{"compound": "Sc6BiP2Se3", "space_group": "C2/m", "method": "r2SCAN meta-GGA", "average interband dielectric loss factor ε″ over the 800–2500 nm band": 17}